Calculated properties

- Cd$_{5}$Li$_{4}$ in I4/mmm, with the lattice vectors of Au$_{5}$Li$_{4}$: DFT (r2SCAN) computed band gap E$_{g}$ 0.0 eV
- Fr$_{2}$PtF$_{6}$ in Fm$\bar{3}$m: DFT (PBEsol) formation energy from the elements -2.2 eV atom⁻¹
- C$_{5}$H$_{4}$N$_{2}$O$_{2}$ in P2$_{1}$/m: DFT-LDA (remark: doubtful: this method may have relaxed the cell to another structure than the given one) computed direct gap E$_{g}$,dir 2.344 eV
- Ge$_{2}$SeTe in Pmn2$_{1}$: DFT-LDA (remark: doubtful: it includes the strain energy of another functional's geometry) formation energy from the elements -0.1 eV atom⁻¹
- LaAuCu2 in R3m: DFT (r2SCAN) computed band gap E$_{g}$ 0.0 eV
- Na2BiFeO4 in P2/m: hybrid DFT (HSE06) net magnetization 0.0 Bohr magnetons per atom
- RuWMoO$_{8}$ in Cm, -0.75% isotropic strain within the (100) plane: MACE-MPA-0 (machine-learned potential) atomic volume 14 A^3/atom
- MgIr$_{2}$Sn$_{2}$ in P4/nmm: SevenNet-l3i5 (machine-learned potential) relative energy E$_{rel}$ (reference: P$\bar{3}$m1 structure) 197.5 meV/atom